First-principles data

Crystal; Space group; Method; net spin moment [μB/atom]
orthorhombic WK₃AsSe₃; Pnma, no. 62; r2SCAN meta-GGA; 0.00
tetragonal OsTa₂; I4/mmm, no. 139; r2SCAN meta-GGA; 0.00